With GGA-PBEsol, we obtain for CrV₂Ti in #225 a min. optical phonon freq. at Γ (imag. as negative) of 192.2 cm^-1.